Relaxed structures from a DFT study of these cases:
- P on Si's site with added H near the interface of Si3N4 on Si(001)
- P on Si's site near the interface of Si3N4 on Si(001)

They can include metastable forms and reference structures, such as a clean host or a free molecule. Learned potentials proposed many of the starting structures, and made any amorphous part.

A periodic cell (H19N72PSi162, charge +2), relaxed in r2SCAN:
254
Lattice="11.5491 0 0 0 11.5491 0 0.5542 0.4135 28.1478" pbc="T T T"
N 6.875 3.537 0.038
Si 6.569 8.958 0.027
N 11.418 5.035 0.103
N 6.571 10.646 0.123
H 0.096 6.014 0.238
N 4.048 3.943 0.47
N 4.168 0.235 0.575
Si 9.726 0.471 0.782
Si 9.929 4.571 0.969
Si 9.723 8.483 0.962
Si 2.491 3.462 1.138
Si 5.65 3.806 1.213
Si 2.56 11.525 1.228
Si 2.822 7.727 1.314
Si 5.658 11.42 1.404
Si 5.218 7.844 1.534
Si 9.974 2.381 2.201
Si 2.132 5.667 2.329
Si 9.775 6.405 2.367
Si 5.892 5.824 2.505
Si 9.636 10.222 2.474
Si 6.008 1.917 2.572
Si 2.172 9.639 2.562
Si 2.276 1.808 2.7
Si 5.725 9.684 2.922
Si 8.054 2.168 3.719
Si 0.19 6.062 3.681
Si 0.105 9.893 3.745
Si 0.205 2.161 3.769
Si 7.885 6.064 3.766
Si 3.968 5.783 3.879
Si 7.834 9.858 3.942
Si 4.158 1.931 4.042
Si 3.846 9.743 4.205
Si 0.186 4.12 5.091
Si 7.934 4.09 5.103
Si 0.177 7.936 5.113
Si 0.17 0.234 5.167
Si 7.901 0.271 5.223
Si 7.86 7.906 5.238
Si 4.066 3.93 5.277
Si 3.961 7.717 5.31
Si 4.017 0.122 5.485
Si 2.079 4.025 6.519
Si 6.029 4.04 6.548
Si 9.832 4.068 6.498
Si 9.835 7.863 6.537
Si 9.832 0.203 6.595
Si 5.94 7.846 6.593
Si 2.017 7.853 6.594
Si 2.011 0.243 6.661
Si 6.022 0.201 6.679
Si 9.806 2.171 7.91
Si 2.105 5.92 7.905
Si 5.979 5.939 7.948
Si 9.803 5.961 7.918
Si 2.103 9.802 7.927
Si 9.809 9.774 7.938
Si 2.052 2.176 7.976
Si 5.979 2.161 7.97
Si 5.986 9.766 7.954
Si 0.198 5.884 9.243
Si 4.014 2.172 9.287
Si 7.906 2.165 9.309
Si 11.687 2.17 9.321
Si 7.889 5.943 9.314
Si 4.023 5.956 9.277
P 0.21 9.805 9.289
Si 4.033 9.797 9.312
Si 7.891 9.758 9.359
Si 0.481 7.837 10.509
Si 4.025 0.207 10.588
Si 7.873 0.206 10.6
Si 11.722 0.191 10.627
Si 4 4.079 10.679
Si 7.868 4.07 10.719
Si 7.772 7.822 10.727
Si 4.014 7.854 10.677
Si 11.722 4.076 10.758
H 10.627 7.803 11.231
Si 5.943 0.236 11.931
Si 9.782 11.671 11.946
Si 2.118 0.209 11.951
Si 5.906 4.091 12.05
Si 2.117 4.086 12.097
Si 9.786 4.079 12.082
Si 5.864 7.837 12.132
Si 2.167 7.865 12.157
Si 9.452 7.804 12.353
Si 5.877 2.135 13.32
Si 9.822 2.064 13.259
Si 5.957 9.887 13.286
Si 2.138 2.11 13.354
Si 9.78 9.825 13.415
Si 2.062 9.889 13.35
Si 2.118 5.926 13.607
Si 5.855 5.909 13.574
Si 9.774 5.864 13.661
Si 7.856 2.016 14.518
Si 11.728 2.027 14.6
Si 4.037 10.034 14.593
Si 7.823 9.746 14.712
Si 11.707 9.782 14.744
Si 4.021 2.199 14.797
Si 7.766 5.834 14.962
Si 11.757 5.937 15.015
Si 4.006 5.936 15.133
Si 7.843 11.737 15.94
Si 4.114 8.229 15.987
Si 11.634 11.738 16.036
Si 4.005 0.292 16.14
Si 7.862 3.723 16.086
Si 11.719 3.792 16.104
Si 7.765 7.865 16.169
Si 11.834 7.986 16.272
Si 3.987 3.809 16.587
H 9.601 9.794 17.114
Si 9.678 0.687 17.302
Si 9.798 3.16 17.293
Si 9.735 8.311 17.326
Si 2.36 8.691 17.416
Si 6.02 11.708 17.405
Si 1.987 11.796 17.416
Si 5.902 8.536 17.482
Si 6.17 3.215 17.657
Si 1.808 3.315 17.747
N 6.072 10.139 18.186
N 2.105 10.256 18.265
N 1.624 1.649 18.484
N 6.278 1.554 18.46
N 2.766 7.438 18.551
N 5.65 7.376 18.74
H 6.384 6.676 18.819
N 9.81 4.007 18.869
N 6.654 4.339 18.94
N 1.34 4.536 18.938
H 11.584 7.184 18.904
H 6.785 10.103 18.927
N 4.02 5.099 19.43
Si 4.176 6.833 19.416
N 11.128 9.899 19.44
Si 9.923 11.163 19.424
Si 1.352 7.336 19.553
Si 9.819 8.725 19.631
Si 8.231 4.074 19.674
Si 11.336 4.258 19.764
Si 1.241 10.157 19.807
Si 0.784 1.376 20.065
N 8.744 10.086 20.133
N 10.67 0.884 20.23
Si 6.426 1.69 20.229
Si 5.374 4.306 20.192
Si 2.476 4.895 20.272
H 10.049 1.66 20.436
N 7.836 2.624 20.61
N 1.633 8.737 20.554
N 5.114 2.709 20.699
N 0.515 2.937 20.66
N 1.752 6.336 20.824
N 1.593 11.543 20.814
H 4.012 10.268 20.871
N 9.296 7.766 20.988
N 8.4 5.054 21.084
H 6.118 8.642 21.073
N 4.162 7.179 21.184
N 10.958 5.076 21.268
N 6 0.564 21.507
Si 2.586 7.733 21.537
H 6.529 5.8 21.603
Si 8.347 9.219 21.613
N 5.79 5.112 21.663
Si 9.602 6.157 21.685
N 6.623 9.219 21.745
N 3.103 4.379 21.815
N 3.994 10.401 21.884
Si 8.308 3.594 21.996
Si 11.258 3.497 22.05
Si 4.892 1.8 22.159
Si 4.295 5.711 22.218
Si 2.662 11.479 22.238
Si 5.705 10.575 22.297
N 3.178 1.582 22.363
N 9.794 2.781 22.378
H 11.605 8.785 22.507
Si 2.515 3.113 22.841
H 11.036 11.574 22.8
N 11.317 7.977 23.049
N 2.421 8.085 23.121
N 0.83 3.048 23.219
N 8.973 9.543 23.235
N 9.298 6.422 23.418
N 8.001 3.814 23.706
N 5.45 2.041 23.814
Si 9.828 8.087 23.833
N 2.108 10.844 23.81
N 10.902 11.529 23.81
N 8.231 0.948 23.854
Si 9.114 2.418 23.903
N 4.228 5.954 23.92
Si 1.113 7.434 23.936
N 6.059 10.83 24.004
N 1.366 5.791 24.09
H 4.445 7.927 24.25
Si 9.239 11.087 24.177
Si 2.678 9.252 24.323
Si 6.597 0.888 24.441
N 3.091 3.535 24.379
H 0.602 5.277 24.518
Si 8.398 5.332 24.477
Si 2.833 5.209 24.748
N 4.311 8.829 24.698
Si 11.992 2.749 24.842
Si 0.808 11.545 24.773
N 7.052 6.309 24.887
Si 5.505 5.646 25.02
N 10.284 2.517 25.074
Si 4.478 2.803 25.068
N 1.416 8.435 25.332
Si 5.566 9.777 25.288
N 1.301 1.491 25.535
N 10.109 8.399 25.557
N 5.251 4.144 25.795
N 11.954 4.09 25.905
N 8.824 10.845 25.856
N 9.12 4.894 26.012
N 11.897 10.718 26.146
N 6.587 1.015 26.187
Si 10.313 3.731 26.248
N 3.935 1.738 26.315
N 6.995 8.847 26.287
Si 11.674 9.039 26.262
Si 6.778 7.082 26.444
Si 8.833 9.232 26.351
N 2.823 5.343 26.49
N 4.764 10.583 26.531
N 5.202 6.526 26.574
Si 2.316 1.724 26.935
Si 8.013 0.398 27.025
Si 5.048 0.642 26.996
H 4.034 10.051 26.984
Si 4.452 5.069 27.07
Si 1.425 4.582 27.159
H 10.266 3.275 27.636
Si 8.589 5.094 27.676
N 7.793 6.591 27.7
Si 12.011 11.081 27.819
N 9.04 1.342 27.9
N 2.064 3.187 27.942
H 2.988 8.326 28.034
N 11.617 9.255 28.033
N 2.047 11.889 27.994
H 7.767 2.982 28.123
H 8.396 7.32 28.07
N 8.852 9.008 28.064

A periodic cell (H19N72PSi162, charge +2), relaxed in r2SCAN:
254
Lattice="11.5491 0 0 0 11.5491 0 0.5542 0.4135 28.1478" pbc="T T T"
N 6.875 3.527 0.039
Si 6.569 8.949 0.025
N 11.417 5.026 0.101
N 6.571 10.637 0.124
H 0.097 6.004 0.238
N 4.048 3.935 0.469
N 4.167 0.226 0.573
Si 9.726 0.462 0.781
Si 9.929 4.562 0.967
Si 9.723 8.474 0.96
Si 2.49 3.453 1.136
Si 5.649 3.796 1.213
Si 2.559 11.515 1.226
Si 2.823 7.717 1.312
Si 5.656 11.411 1.404
Si 5.219 7.835 1.533
Si 9.974 2.373 2.201
Si 2.131 5.658 2.328
Si 9.775 6.396 2.364
Si 5.894 5.814 2.503
Si 9.636 10.213 2.473
Si 6.001 1.909 2.576
Si 2.171 9.63 2.559
Si 2.276 1.799 2.697
Si 5.722 9.675 2.922
Si 8.051 2.161 3.716
Si 0.189 6.053 3.679
Si 0.105 9.881 3.744
Si 0.207 2.153 3.768
Si 7.886 6.057 3.764
Si 3.969 5.772 3.876
Si 7.833 9.847 3.939
Si 4.149 1.925 4.051
Si 3.843 9.731 4.205
Si 0.186 4.11 5.091
Si 7.931 4.081 5.099
Si 0.177 7.925 5.114
Si 0.174 0.224 5.163
Si 7.897 0.262 5.216
Si 7.865 7.897 5.238
Si 4.056 3.926 5.287
Si 3.965 7.702 5.305
Si 4.013 0.109 5.488
Si 2.067 4.038 6.537
Si 6.026 4.036 6.545
Si 9.83 4.067 6.494
Si 9.837 7.85 6.543
Si 9.832 0.189 6.581
Si 2.022 7.823 6.586
Si 5.943 7.835 6.589
Si 2.006 0.213 6.67
Si 6.021 0.19 6.676
Si 9.789 2.156 7.889
Si 2.068 5.926 7.949
Si 5.971 5.931 7.947
Si 9.807 5.945 7.927
Si 2.111 9.757 7.924
Si 9.819 9.775 7.933
Si 2.061 2.164 7.964
Si 5.978 2.154 7.963
Si 5.993 9.756 7.95
Si 4.018 2.167 9.288
Si 7.903 2.173 9.308
Si 11.676 2.211 9.29
Si 11.713 5.939 9.306
Si 4.017 5.955 9.276
Si 7.885 5.95 9.301
P 0.221 9.718 9.283
Si 4.042 9.766 9.309
Si 7.902 9.726 9.352
Si 0.445 0.178 10.42
Si 4.047 0.19 10.569
Si 7.824 0.195 10.567
Si 4.003 4.076 10.677
Si 7.87 4.078 10.712
Si 4.026 7.838 10.692
Si 7.859 7.809 10.739
Si 11.739 7.823 10.739
Si 11.723 4.084 10.761
H 10.778 11.293 11.318
Si 5.931 0.221 11.944
Si 2.183 0.186 11.979
Si 5.911 4.092 12.046
Si 2.123 4.089 12.096
Si 9.787 4.099 12.077
Si 2.135 7.84 12.114
Si 5.914 7.825 12.109
Si 9.784 7.808 12.091
Si 9.481 11.675 12.188
Si 2.146 2.115 13.349
Si 5.878 2.135 13.314
Si 9.828 2.12 13.3
Si 2.058 9.841 13.344
Si 5.958 9.862 13.288
Si 9.748 9.709 13.442
Si 2.135 5.935 13.604
Si 5.877 5.912 13.567
Si 9.814 5.933 13.591
Si 7.842 2.013 14.538
Si 11.748 2.014 14.613
Si 4.033 10.021 14.588
Si 7.807 9.713 14.733
Si 11.699 9.784 14.738
Si 4.026 2.193 14.798
Si 7.811 5.847 14.916
Si 11.764 5.93 14.993
Si 4.024 5.93 15.123
Si 7.848 11.717 15.937
Si 4.117 8.22 15.986
Si 11.636 11.726 16.043
Si 4.01 0.282 16.134
Si 7.875 3.744 16.078
Si 11.726 3.794 16.101
Si 7.762 7.839 16.183
Si 11.838 7.977 16.26
Si 3.994 3.81 16.582
H 9.604 9.785 17.109
Si 9.678 0.681 17.301
Si 9.803 3.155 17.287
Si 9.738 8.302 17.322
Si 2.36 8.682 17.412
Si 6.026 11.703 17.399
Si 1.994 11.788 17.414
Si 5.901 8.527 17.486
Si 6.177 3.217 17.65
Si 1.814 3.31 17.743
N 6.077 10.133 18.182
N 2.109 10.247 18.263
N 1.631 1.643 18.481
N 6.284 1.553 18.452
N 2.766 7.429 18.549
N 5.648 7.373 18.749
H 6.384 6.677 18.83
N 9.813 4 18.865
N 6.657 4.336 18.938
N 1.342 4.529 18.936
H 11.584 7.177 18.903
H 6.791 10.098 18.922
N 4.022 5.092 19.429
Si 4.174 6.827 19.417
N 11.131 9.892 19.437
Si 9.927 11.156 19.422
Si 1.352 7.328 19.551
Si 9.822 8.717 19.627
Si 8.234 4.069 19.671
Si 11.339 4.25 19.761
Si 1.244 10.149 19.804
Si 0.789 1.369 20.061
N 8.748 10.079 20.13
N 10.674 0.878 20.224
Si 6.428 1.684 20.222
Si 5.376 4.3 20.189
Si 2.477 4.887 20.27
H 10.053 1.654 20.431
N 7.838 2.618 20.606
N 1.633 8.729 20.553
N 5.115 2.702 20.695
N 0.518 2.93 20.657
N 1.752 6.327 20.822
N 1.596 11.535 20.811
H 4.013 10.258 20.868
N 9.299 7.759 20.985
N 8.402 5.048 21.082
H 6.122 8.637 21.066
N 4.161 7.17 21.185
N 10.96 5.068 21.266
N 6.002 0.557 21.501
Si 2.585 7.724 21.537
H 6.53 5.793 21.602
Si 8.349 9.211 21.61
N 5.791 5.104 21.661
Si 9.604 6.149 21.683
N 6.625 9.212 21.741
N 3.105 4.371 21.814
N 3.996 10.393 21.881
Si 11.26 3.489 22.047
Si 8.31 3.587 21.992
Si 4.894 1.793 22.155
Si 4.296 5.702 22.217
Si 2.665 11.471 22.235
Si 5.707 10.568 22.293
N 3.18 1.574 22.36
N 9.795 2.773 22.375
H 11.605 8.776 22.506
Si 2.516 3.104 22.838
H 11.037 11.566 22.798
N 11.317 7.969 23.047
N 2.421 8.076 23.12
N 0.831 3.039 23.217
N 8.974 9.535 23.234
N 9.299 6.413 23.416
N 8.002 3.805 23.703
N 5.452 2.032 23.811
Si 9.829 8.079 23.831
N 2.109 10.836 23.808
N 10.903 11.521 23.808
N 8.232 0.94 23.852
Si 9.115 2.409 23.9
N 4.228 5.945 23.919
Si 1.113 7.426 23.935
N 6.06 10.821 24.001
N 1.366 5.783 24.089
H 4.447 7.919 24.245
Si 9.239 11.079 24.175
Si 2.679 9.244 24.321
Si 6.598 0.88 24.439
N 3.092 3.526 24.377
H 0.602 5.268 24.516
Si 8.398 5.323 24.475
Si 2.833 5.2 24.746
N 4.312 8.82 24.696
Si 11.993 2.74 24.839
Si 0.809 11.537 24.771
N 7.052 6.3 24.886
Si 5.505 5.637 25.019
N 10.285 2.508 25.071
Si 4.479 2.794 25.066
N 1.417 8.427 25.331
Si 5.567 9.769 25.285
N 1.302 1.482 25.533
N 10.109 8.39 25.556
N 5.252 4.135 25.793
N 11.954 4.081 25.903
N 8.824 10.837 25.855
N 9.119 4.883 26.011
N 11.898 10.71 26.144
N 6.588 1.006 26.185
Si 10.313 3.722 26.246
N 3.936 1.73 26.314
N 6.995 8.838 26.285
Si 11.674 9.031 26.26
Si 8.833 9.223 26.349
Si 6.778 7.072 26.443
N 2.823 5.334 26.489
N 4.765 10.574 26.529
N 5.202 6.517 26.573
Si 2.317 1.715 26.933
Si 5.048 0.633 26.994
H 4.035 10.041 26.982
Si 8.013 11.938 27.023
Si 4.452 5.06 27.068
Si 1.425 4.573 27.157
H 10.268 3.262 27.634
Si 8.589 5.083 27.675
N 7.793 6.581 27.698
Si 12.011 11.072 27.818
N 9.04 1.332 27.9
N 2.064 3.178 27.941
H 2.991 8.316 28.032
N 11.616 9.246 28.032
N 2.047 11.881 27.993
H 7.768 2.972 28.125
H 8.397 7.31 28.068
N 8.852 8.999 28.062

A periodic cell (H19N72PSi162), relaxed in r2SCAN:
254
Lattice="11.5491 0 0 0 11.5491 0 0.5542 0.4135 28.1478" pbc="T T T"
N 6.868 3.536 0.033
Si 6.568 8.95 0.038
N 11.409 5.029 0.094
N 6.563 10.638 0.12
H 0.116 5.993 0.272
N 4.046 3.939 0.468
N 4.163 0.221 0.571
Si 9.72 0.46 0.794
Si 9.927 4.562 0.977
Si 9.723 8.471 0.969
Si 2.488 3.462 1.145
Si 5.648 3.804 1.22
Si 2.555 11.519 1.235
Si 2.822 7.727 1.327
Si 5.653 11.414 1.409
Si 5.218 7.837 1.545
Si 9.971 2.372 2.213
Si 2.133 5.668 2.348
Si 9.774 6.395 2.377
Si 5.891 5.819 2.521
Si 9.636 10.209 2.483
Si 6.002 1.914 2.572
Si 2.171 9.639 2.576
Si 2.274 1.805 2.703
Si 5.726 9.679 2.931
Si 8.042 2.156 3.724
Si 0.19 6.06 3.701
Si 0.207 2.154 3.78
Si 7.884 6.06 3.784
Si 0.106 9.889 3.765
Si 3.968 5.787 3.9
Si 4.156 1.935 4.049
Si 7.834 9.85 3.958
Si 3.848 9.74 4.219
Si 0.181 4.11 5.105
Si 7.925 4.074 5.107
Si 0.174 7.933 5.14
Si 0.165 0.233 5.186
Si 7.907 0.266 5.236
Si 4.056 3.931 5.296
Si 3.954 7.719 5.341
Si 7.874 7.9 5.263
Si 4.021 0.127 5.489
Si 2.07 4.043 6.547
Si 9.818 4.05 6.5
Si 9.828 0.169 6.617
Si 6.024 4.038 6.563
Si 5.943 7.843 6.613
Si 9.843 7.85 6.579
Si 2.01 7.861 6.633
Si 2.019 0.241 6.666
Si 6.023 0.191 6.689
Si 9.807 2.152 7.909
Si 9.818 5.919 7.93
Si 2.048 2.177 7.982
Si 5.981 2.153 7.981
Si 2.073 5.927 7.958
Si 5.979 5.934 7.971
Si 2.099 9.823 7.962
Si 5.991 9.764 7.98
Si 9.844 9.757 7.998
Si 4.013 2.165 9.296
Si 7.912 2.155 9.32
Si 11.685 2.166 9.33
Si 11.723 5.864 9.301
Si 4.015 5.969 9.292
Si 7.9 5.955 9.322
P 0.235 9.85 9.311
Si 4.035 9.778 9.328
Si 7.899 9.734 9.376
H 10.127 8.004 9.558
Si 11.412 7.831 10.528
Si 4.025 0.197 10.597
Si 7.885 0.19 10.605
Si 11.738 0.201 10.614
Si 3.996 4.079 10.683
Si 7.878 4.07 10.72
Si 3.952 7.85 10.715
Si 11.724 4.047 10.76
Si 7.837 7.811 10.771
Si 5.951 0.221 11.933
Si 2.117 0.194 11.963
Si 5.91 4.085 12.046
Si 1.961 7.85 12.009
Si 9.802 11.639 11.952
Si 2.113 4.085 12.106
Si 9.795 4.066 12.098
Si 5.867 7.824 12.097
Si 9.729 7.752 12.171
Si 9.819 2.04 13.252
Si 5.881 2.126 13.316
Si 2.055 9.823 13.303
Si 5.958 9.861 13.279
Si 2.143 2.103 13.352
Si 9.785 9.743 13.372
Si 5.856 5.913 13.562
Si 9.787 5.892 13.632
Si 2.104 5.977 13.557
Si 7.86 2.006 14.519
Si 11.728 2.015 14.595
Si 4.021 10.016 14.561
Si 7.845 9.737 14.68
Si 11.707 9.775 14.713
Si 4.023 2.186 14.792
Si 7.784 5.833 14.93
Si 11.762 5.918 14.99
Si 3.988 5.933 15.094
Si 7.84 11.716 15.927
Si 4.108 8.22 15.968
Si 11.638 11.718 16.023
Si 4.004 0.272 16.122
Si 7.863 3.727 16.073
Si 11.72 3.786 16.096
Si 7.762 7.861 16.147
Si 11.834 7.974 16.246
Si 3.987 3.809 16.564
H 9.604 9.784 17.131
Si 9.677 0.675 17.284
Si 9.797 3.15 17.278
Si 9.734 8.296 17.307
Si 2.352 8.677 17.398
Si 6.018 11.697 17.388
Si 1.988 11.784 17.401
Si 5.898 8.527 17.461
Si 6.167 3.21 17.638
Si 1.81 3.305 17.731
N 6.064 10.129 18.181
N 2.108 10.244 18.262
N 6.273 1.545 18.456
N 1.628 1.637 18.483
N 2.767 7.433 18.552
N 5.653 7.373 18.738
H 6.376 6.66 18.792
N 9.81 3.994 18.869
N 6.654 4.33 18.937
N 1.342 4.524 18.938
H 11.58 7.178 18.909
H 6.798 10.091 18.899
N 4.022 5.098 19.436
Si 4.178 6.832 19.407
N 11.129 9.888 19.442
Si 9.925 11.153 19.402
Si 1.353 7.33 19.546
Si 9.82 8.711 19.612
Si 8.231 4.064 19.665
Si 11.336 4.246 19.755
Si 1.243 10.146 19.795
Si 0.784 1.365 20.05
N 8.746 10.075 20.123
N 10.67 0.868 20.227
Si 6.421 1.683 20.213
Si 5.377 4.301 20.183
Si 2.475 4.891 20.264
H 10.05 1.651 20.403
N 7.832 2.615 20.608
N 1.631 8.731 20.556
N 5.112 2.705 20.699
N 0.51 2.923 20.656
N 1.75 6.329 20.821
N 1.593 11.533 20.81
H 4.008 10.249 20.87
N 9.3 7.758 20.986
H 6.133 8.662 21.038
N 8.399 5.045 21.08
N 4.162 7.172 21.184
N 10.958 5.065 21.266
N 5.999 0.56 21.503
Si 2.584 7.723 21.532
H 6.524 5.795 21.599
Si 8.353 9.213 21.6
N 5.789 5.102 21.662
Si 9.601 6.147 21.678
N 6.627 9.214 21.738
N 3.098 4.373 21.813
N 3.995 10.393 21.882
Si 11.256 3.486 22.042
Si 8.306 3.585 21.988
Si 4.892 1.795 22.153
Si 4.293 5.703 22.21
Si 2.66 11.472 22.228
Si 5.707 10.57 22.289
N 3.178 1.573 22.362
N 9.791 2.774 22.377
H 11.603 8.76 22.483
Si 2.512 3.105 22.834
H 11.034 11.566 22.798
N 11.316 7.97 23.05
N 2.42 8.076 23.119
N 0.828 3.04 23.215
N 8.972 9.537 23.23
N 9.296 6.413 23.414
N 7.998 3.805 23.702
N 5.448 2.032 23.813
Si 9.825 8.081 23.828
N 2.107 10.837 23.807
N 10.901 11.521 23.809
N 8.23 0.941 23.854
Si 9.112 2.411 23.899
N 4.226 5.944 23.916
Si 1.112 7.428 23.935
N 6.059 10.821 24
N 1.364 5.785 24.091
H 4.446 7.921 24.238
Si 9.237 11.078 24.175
Si 2.678 9.246 24.318
Si 6.595 0.88 24.439
N 3.088 3.526 24.375
H 0.601 5.271 24.522
Si 8.397 5.323 24.474
Si 2.832 5.2 24.745
N 4.311 8.819 24.692
Si 11.991 2.742 24.839
Si 0.808 11.538 24.772
N 7.049 6.298 24.884
Si 5.502 5.637 25.017
N 10.283 2.509 25.07
Si 4.474 2.794 25.066
N 1.415 8.43 25.33
Si 5.567 9.768 25.284
N 1.3 1.484 25.533
N 10.106 8.393 25.554
N 5.247 4.136 25.792
N 11.952 4.081 25.903
N 8.819 10.835 25.853
N 9.118 4.883 26.009
N 11.896 10.712 26.146
N 6.585 1.006 26.184
Si 10.31 3.721 26.248
N 3.933 1.729 26.313
N 6.992 8.838 26.281
Si 11.672 9.034 26.262
Si 6.776 7.074 26.441
Si 8.829 9.223 26.352
N 2.821 5.336 26.486
N 4.758 10.576 26.52
N 5.2 6.517 26.569
Si 2.314 1.716 26.938
Si 5.045 0.631 26.997
H 4.045 10.035 26.991
Si 8.01 11.937 27.027
Si 4.45 5.061 27.071
Si 1.423 4.574 27.159
H 10.263 3.258 27.632
Si 8.591 5.086 27.678
N 7.797 6.584 27.689
Si 12.005 11.075 27.823
N 9.041 1.329 27.898
N 2.066 3.181 27.938
H 2.993 8.325 28.045
N 11.611 9.247 28.03
N 2.045 11.882 27.994
H 7.759 2.981 28.125
H 8.392 7.314 28.071
N 8.851 9.002 28.063
